According to GGA-PBEsol, a Pd_Sc center in NaCl-type ScSe (on 1 of 16 sublattice sites) has an electronic DOS in a window of about ±0.4 eV centered on the Fermi energy of 0.567 states/eV per atom.

According to r²SCAN+SOC, Y₃PdAl₅(10-10) [P-62m] (12.1 Å thick layer) has a work function of 3.35 eV.

According to HSE, B₅P₂AsSb₂ [R3m] has a computed E_g^dir of 2.060 eV.

According to MS0, Tl₃SeF(010) [P2₁/m] (8.4 Å thick layer) has a CBM depth below vacuum of 2.59 eV.

At the LDA level, Na substituting for K in RbKHgTe [F-43m] (1 in 8) shows a computed widest band gap in the vicinity of the Fermi level of 1.543 eV and a computed occupied-unoccupied gap of 1.543 eV.

According to GGA-PBEsol, a neutral Pd vacancy (site 3 of 4) in YNb2Pd9 [I4/mmm] (24-atom cell) has an electronic DOS in a window of about ±0.4 eV centered on the Fermi energy of 0.466 states/eV per atom.

At the HSE03 level, Sn2Se3 [Pnma] shows a computed E_g^dir of 0.883 eV.

At the GGA-PBEsol level, a P_As⁰ center (site 1 of 2) in In₆P₃As₂Sb [P1] (supercell size: 36 atoms) shows a computed occupied-unoccupied gap of 0.017 eV.

At the PET-OMat-S (machine-learned potential) level, BaZnIn [C2/m] (remark: doubtful: it relaxed to a cell whose proportions differ from the given one's by over 8%) shows a cell volume per atom of 30.7 Å3/atom.

According to r²SCAN+D3(BJ), the (010) surface of Ca2RhGeSn [C2/m] (8.8 Å film) (remark: doubtful: it includes the strain energy of another functional's geometry) has a surface formation energy of 1.24 J m-2.

At the HSE level, a nanosheet of TlCdF₂Br [P4mm] (1-layer slab) (remark: doubtful) shows a CBM depth below vacuum of 1.61 eV.

At the r²SCAN level, a V_I⁰ center in Mo₃S₃I [R-3] (supercell size: 28 atoms) shows an electronic DOS in a window of about ±0.4 eV centered on the Fermi energy of 0.565 states/eV per atom.